Calculated properties

r2SCAN+rVV10 predicts that Mg$_{4}$S$_{2}$SeTe [Amm2, #38] has a heat of formation of -1.43 eV per atom. SevenNet-0 (machine-learned potential) gives TaIr3 [P63/mmc] a heat of formation of -0.66 eV per atom. SCAN+rVV10 gives Sc$_{2}$Te$_{3}$ [P2$_{1}$/m, #11] a heat of formation of -1.35 eV per atom. r2SCAN+rVV10 predicts that Rh$_{2}$Ni [Immm, #71] (remark: doubtful: it includes the strain energy of another functional's geometry) has a heat of formation of 0.05 eV per atom. HSE06 hybrid DFT predicts that In$_{3}$GaPAs$_{3}$ [Amm2, #38] has a heat of formation of -0.35 eV per atom. rVV10 predicts that Hf$_{2}$ZrMoSe$_{8}$ [C2/m, #12] (remark: not the ground state) has a heat of formation of -1.01 eV per atom. PET-OMAD-S (machine-learned potential) gives Mg$_{2}$La$_{2}$Sb$_{2}$N [I4/mmm, #139] a heat of formation of -1.01 eV per atom. DFT (PBEsol) predicts that InGa5Al2O12 [P1] has a heat of formation of -2.14 eV per atom. MS1 gives ZrPdSn [P63mc] a heat of formation of -0.89 eV per atom. r2SCAN+SOC predicts that Sc4Zr2ZnGaC2 [I4/mmm] has a heat of formation of -0.69 eV per atom. DFT-LDA predicts that Sr$_{4}$Cd$_{4}$SiGe$_{3}$ [I4mm, #107] (remark: doubtful: it includes the strain energy of another functional's geometry) has a heat of formation of -0.52 eV per atom. DFT (PBEsol) gives Fe$_{2}$CoPt$_{2}$Ni [P4mm, #99] a heat of formation of -0.08 eV per atom. AM05 gives CoCu [Amm2, #38] (remark: doubtful: it includes the strain energy of another functional's geometry) a heat of formation of 0.16 eV per atom. DFT (PBEsol) gives TaVW$_{2}$ [P2/m, #10] a heat of formation of -0.05 eV per atom. PET-MAD-S 1.6 (machine-learned potential) gives Nb4N3 [R-3m] a heat of formation of -1.04 eV per atom. HSE06 hybrid DFT predicts that Ta$_{3}$NbCr$_{2}$ [P4/mmm, #123] has a heat of formation of 0.30 eV per atom. r2SCAN meta-GGA predicts that Y$_{2}$Ni$_{6}$B [Fm$\bar{3}$m, #225] has a heat of formation of -0.36 eV per atom. PET-OMAD-S (machine-learned potential) predicts that Sr$_{6}$Se$_{3}$TeS$_{2}$ [C2/m, #12] has a heat of formation of -2.04 eV per atom. TPSS predicts that NaAg$_{2}$AlF$_{6}$ [Fm$\bar{3}$m, #225] (remark: doubtful: it includes the strain energy of another functional's geometry) has a heat of formation of -2.33 eV per atom. r2SCAN meta-GGA predicts that Mo$_{2}$NiRh [Pmm2, #25] has a heat of formation of -0.07 eV per atom. PET-OMat-S (machine-learned potential) predicts that MgPd$_{2}$Cd$_{3}$ [P6/mmm, #191] has a heat of formation of -0.22 eV per atom. optB88-vdW predicts that Ge5Pb3C6 [Cm] (remark: doubtful: it includes the strain energy of another functional's geometry) has a heat of formation of 0.67 eV per atom. r2SCAN meta-GGA gives Ta$_{3}$NbAs$_{4}$S$_{4}$ [Pm, #6] a heat of formation of -0.63 eV per atom. r2SCAN+rVV10 predicts that W$_{6}$PbGe$_{2}$P$_{3}$ [Cmm2, #35] has a heat of formation of 0.12 eV per atom.